Computed values

When the aqueous SiH(SiH$_{3}$)(OH)-H + OH⁻ reaction (Si-H cleavage, Si cluster model) (associative attack at 1 molar etchant, with 3 more water molecules included explicitly) is calculated with PBE0-D3(BJ)/SMD//B3LYP-D4 (remark: this method missed its lab check; in ωB97M-V/SMD it lies below a neighboring minimum, so is no barrier from that side), the Gibbs free energy of TS3 (H transfer) relative to the separated reactants at 25 °C is 5.4 kJ/mol.
We ran binary-encounter-Bethe (BEB) theory on G0W0 levels//ωB97X-D3(BJ) on gaseous TaCl4(OSiH3) (name: tetrachloro(siloxo)tantalum) (remark: not checked against measurements) and found that its total electron-impact ionization cross section at 12 eV is 0.280 Å², its total electron-impact ionization cross section at 15 eV is 3.04 Å², its total electron-impact ionization cross section at 20 eV is 8.94 Å², its total electron-impact ionization cross section at 30 eV is 16.7 Å², its total electron-impact ionization cross section at 50 eV is 22.5 Å² and its total electron-impact ionization cross section at 70 eV is 23.5 Å².
When an In atom (bonded to 5 O at 2.06 to 2.15 Å) in amorphous indium gallium zinc oxide with an atomic ratio of In:Ga:Zn = 3:2:1 (quenched structure 6, no defects) is calculated with HSE06 on r2SCAN geometries (remark: such values missed their lab check, which had only other elements; a learned potential made the glass), the ¹¹⁵In NMR quadrupolar coupling parameter C_Q is 204 MHz.
We ran rev-vdW-DF2 on an ordered monolayer of the amine C18H39N (R-NH2 → RNH2*, R = octadecyl) on clean (10$\bar{1}$0) facet of AlN (coverage 4.32 molecules nm⁻², 2 per surface cell) (remark: not checked against measurements; protons moved, so the layer isn't quite the equation's product) and found that its per-molecule reaction energy ΔE$_{r}$ (from the uncoated surface and gaseous reactant, ΔE$_{r}$ < 0 favorable) is -3.85 eV and its grafting energy per unit area from the vapour onto the ungrafted surface (negative = favourable) is -16.6 eV/nm².